{"compound": "GaAlAs2", "space_group": "Pmn21", "system": "Si substituting for As (next to 3 Al and 1 Ga), 1 in 16", "method": "r²SCAN", "calculated largest gap near EF [eV]": 1.577, "calculated gap between the highest occupied and lowest unoccupied levels [eV]": 0.000}
{"compound": "willemite-II silicon nitride", "space_group": "I-43d", "system": "neutral vacancy on the Si sublattice (V_Si), periodic cell with 28 atoms", "method": "PBE", "calculated largest gap near EF [eV]": 3.237, "calculated gap between the highest occupied and lowest unoccupied levels [eV]": 0.000, "experiment": "undoped Si3N4 (amorphous): band gap = 5.0 eV (approximate value)"}
{"compound": "Mg2CdZnO4", "space_group": "P4/mmm", "method": "HSEsol", "calculated largest gap near EF [eV]": 1.716, "calculated gap between the highest occupied and lowest unoccupied levels [eV]": 1.716}
{"compound": "defect chalcopyrite zinc indium telluride", "system": "biaxially strained by -1.6% in the (001) plane", "method": "PBE", "calculated largest gap near EF [eV]": 0.807, "calculated gap between the highest occupied and lowest unoccupied levels [eV]": 0.807, "experiment": "unstrained ZnIn2Te4 (I-4): band gap = 1.4 eV (indirect, photoconductivity)"}
{"compound": "Al3P2As", "space_group": "P1", "method": "PBE+D3(BJ)", "calculated largest gap near EF [eV]": 1.433, "calculated gap between the highest occupied and lowest unoccupied levels [eV]": 1.433}
{"compound": "o-hafnium oxide", "space_group": "Pca2_1", "system": "neutral vacancy on the O sublattice (V_O) (4-fold site), periodic cell with 24 atoms", "method": "HSE03", "calculated largest gap near EF [eV]": 2.905, "calculated gap between the highest occupied and lowest unoccupied levels [eV]": 2.072, "experiment": "undoped HfO2 (amorphous): band gap = 5.7 eV (electron energy loss spectroscopy)"}
{"compound": "ordered Mg0.5Zn0.5O", "space_group": "P-4m2", "system": "neutral vacancy on the Zn sublattice (V_Zn), periodic cell with 32 atoms", "method": "rev-vdW-DF2", "calculated largest gap near EF [eV]": 2.177, "calculated gap between the highest occupied and lowest unoccupied levels [eV]": 0.000, "experiment": "Mg0.5Zn0.5O (alloy): band gap = 4.5 eV (film, metastable solid solution)"}
{"compound": "InAl3O6", "space_group": "R3", "system": "Zn substituting for Al (site 2 of 3), 1 in 12", "method": "PBEsol", "calculated largest gap near EF [eV]": 3.543, "calculated gap between the highest occupied and lowest unoccupied levels [eV]": 0.000}